Ta3SeI7 in P6_3mc by r2SCAN+rVV10 -> compression modulus 32 GPa
Ru5CuSi4 in P4/mmm by r²SCAN -> DOS at the Fermi level 0.58 per eV per atom
Ra2ThO4 in Pbam by r2SCAN shifted to the HSE06 gap -> long-wavelength limit of the optical refractive index n∞ 1.95, ε_inf 3.80, real refractive index (589 nm) 1.99, optical anisotropy Δn in the long-wavelength limit 0.039, refractive-index anisotropy at 589 nm 0.045, Abbe number Vd 37
DyErY2N4 in P2/m by r²SCAN -> nearest-neighbour Er–N distance 2.43 angstrom, nearest-neighbour Dy–N distance 2.44 angstrom, nearest-neighbour Y–N distance 2.44 angstrom